| formula | space group | case | method | remark | result |
|---|---|---|---|---|---|
| elemental silicon-I | - | substitutional Cl (Cl_Si), total magnetic moment 0 μB for q = +1 and 1 μB for q = 0 | DFT-r2SCAN | the spin is unsure; may be a broken-symmetry spin state; such values missed their lab check | emission linewidth at 0 K for hole capture by the 0 charge state 0.07 eV |
| monoclinic hafnium(IV) oxide | - | Te atom occupying an O lattice site (Te_O), O site in a shell of 3 Hf, mean radius 2.08 Å, charge states +2 and +1 with net moments of 0 μB and 1 μB respectively | HISS | it has rearranged away from the named sites; one charge is never the lowest (negative U); such values missed their lab check | PL FWHM (0 K, electron capture, initial charge +2) 0.54 eV |
| beta-Si3N4 | P63/m | interstitial Fe, net spin 4 μB at charge +2 and 3 μB at charge +1 | DD-r²SCAN | such values missed their lab check | PL FWHM (0 K, electron capture, initial charge +2) 0.56 eV; emission linewidth at 0 K for hole capture by the +1 charge state 0.57 eV |
| wurtzite gallium mononitride | P6_3mc, no. 186 | Ru interstitial (Ru_i), total spin moment of 1 μB in the +1 charge state and 0 μB in the 0 charge state, with a metastable structure in the +1 charge state | DFT-HSE06 | one charge is never the lowest (negative U); the spin is unsure; such values missed their lab check | emission linewidth at 0 K for hole capture by the 0 charge state 0.40 eV |
| sapphire (aluminum(III) oxide) | - | C interstitial (C_i), total magnetic moment 1 μB for q = +3 and 0 μB for q = +2 | DFT-HSE06 | the same atoms are lower as another defect; such values missed their lab check | PL FWHM (0 K, electron capture, initial charge +3) 0.72 eV |
| hexagonal La2O3 | P-3m1 | interstitial H, net spin 1 μB at charge 0 and 0 μB at charge -1, in a metastable form at charge 0 | HISS | one charge is never the lowest (negative U); the host also self-traps holes; such values missed their lab check | emission linewidth at 0 K for hole capture by the -1 charge state 0.49 eV |
| α-quartz SiO2 | P3221 | Au on Si's site, net spin 1 μB at charge 0 and 0 μB at charge -1 | HISS | such values missed their lab check | PL FWHM (0 K, electron capture, initial charge 0) 0.57 eV; emission linewidth at 0 K for hole capture by the -1 charge state 0.56 eV |
| m-zirconium(IV) oxide | - | Si atom occupying a Zr lattice site (Si_Zr), total spin moment of 1 μB in the +1 charge state and 0 μB in the 0 charge state, with a metastable structure in the +1 charge state | HISS | such values missed their lab check | PL FWHM (0 K, electron capture, initial charge +1) 0.66 eV |